{"compound": "Pb4Cd2Te5Se", "space_group": "C2/m", "system": "-3% biaxial strain in the (001) plane, other dimensions held", "method": "DFT (r2SCAN)", "mean nearest-neighbour distance [angstrom]": 2.987, "minimum distance from Pb to its nearest neighbors [angstrom]": 2.988, "maximum first-shell bond length around lead [angstrom]": 3.257}